{"formula": "RhPt4Al5 intermetallic", "sg": "P4/m", "case": "neutral N_{i} center, 30-atom supercell, elemental reference states", "xc": "r2SCAN+SOC", "remark": "doubtful: it includes the strain energy of another functional's geometry", "energy of formation [eV]": 1.22}
{"formula": "AuBi intermetallic", "case": "slab model of the (110) surface, thickness: approx. 10 Å", "xc": "optB88-vdW", "workfunction [eV]": 4.75}
{"formula": "LaAgSeTe(11-20) surface", "sg": "R-3m", "case": "d_slab = 9.5 Å", "xc": "DFT (LDA)", "remark": "doubtful: it includes the strain energy of another functional's geometry", "γ_surf [J/m²]": 0.53}
{"formula": "Pd8SbSe2", "sg": "C2/m", "xc": "r2SCAN+SOC", "remark": "doubtful: it includes the strain energy of another functional's geometry", "E_f [eV/atom]": -0.26}
{"formula": "Ta2Pd", "sg": "Fmmm", "xc": "DFT (PBEsol)", "N(E) within ~0.4 eV of EF [states/eV per atom]": 0.761}
{"formula": "ZrTeS4", "sg": "P2/m", "xc": "MACE-MPA-0+D3(BJ) (machine-learned potential)", "B0 [GPa]": 33}
{"formula": "Mg8SiSn3", "sg": "Pm-3m", "xc": "evGW0@r2SCAN", "calculated minimum direct band gap [eV]": 0.376}
{"formula": "Ga2Se3 (gallium selenide)", "sg": "C2/m", "xc": "SOGGA11", "calculated widest DOS gap near the Fermi level EF [eV]": 1.560, "calculated electronic gap between occupied and empty levels [eV]": 1.560, "experiment": "Ga2Se3 (β, Cc): band gap 1.98 eV (300 K, electrical)"}
{"formula": "HfV2O7", "sg": "Pa-3", "xc": "HSEsol", "calculated widest DOS gap near the Fermi level EF [eV]": 4.246, "calculated electronic gap between occupied and empty levels [eV]": 4.246}
{"formula": "NbIr2Rh intermetallic", "sg": "P4/mmm", "case": "neutral Ir_{Nb} center, calculated in a cell of 32 atoms", "xc": "hybrid DFT (HSE06)", "N(E) within ~0.4 eV of EF [states/eV per atom]": 0.483}
{"formula": "MoPd2 intermetallic", "sg": "Cmcm", "case": "(1 0 0) slab, d_slab = 12.3 Å", "xc": "DFT (r2SCAN)", "workfunction [eV]": 4.98}
{"formula": "AuAgCuIn intermetallic", "sg": "P3m1", "case": "(11-20) slab, d_slab = 8.9 Å", "xc": "r2SCAN+SOC", "remark": "doubtful", "N(E) within ~0.2 eV of EF [states/eV per atom]": 0.363}
{"formula": "L12 CrPt3", "case": "Ge_{Cr} center, 1 out of 8", "xc": "HSEsol", "maximum spin magnetic moment on a single atom [Bohr magnetons]": 3.371}
{"formula": "Zn4Ga intermetallic", "sg": "C2/m", "xc": "DFT (PBEsol)", "B0 [GPa]": 78}
{"formula": "TlFeBr4 (thallium iron bromide)", "sg": "Pnna", "case": "(0 0 1) slab, d_slab = 10.1 Å", "xc": "DFT (PBEsol)", "remark": "not the ground state", "E_vac − E_CBM [eV]": 5.64}
{"formula": "Co4Al3Ga5 intermetallic", "sg": "P-43m", "xc": "LDA (VWN)", "calculated electronic band gap [eV]": 0.00}